Simulation summary

Q: What does HSE06 give for V_Si near the interface of SiO2 on the polar faces of 4H-SiC (6.4 Å into the 4H-SiC from interface 2, the C face, (000-1), of 4H-SiC against SiO2, at a site bonded to 4 C) (remark: one site in one model; one charge is only metastable; this method missed its lab check)?
A: The ε(-3/-4) − E_VBM, 4H-SiC is 3.18 eV, the -3/-4 transition level below the CBM of 4H-SiC is -0.04 eV, the (-3/-4) charge transition level above the VBM of amorphous SiO2 is 5.63 eV and the EC − Et (-3/-4, a-SiO2) is 1.85 eV.